BaYCuS₃ (space group Cmcm) / HSE06 / V/N: 23.2 Å3/atom